formula, space group, theory, remark, result
N2S3O2, "C2/c, No. 15", DFT (LDA), -, computed electronic band gap 1.39 eV
Ni5In2Sn, I4/mmm, AM05, doubtful: it includes the strain energy of another functional's geometry, formation energy -0.03 eV/atom
Rh5Ni, Cmmm, DFT-r2SCAN, -, formation energy 0.05 eV/atom
VSc4P5, "Immm, No. 71", DFT-r2SCAN, -, volume per atom 18.1 Å³ per atom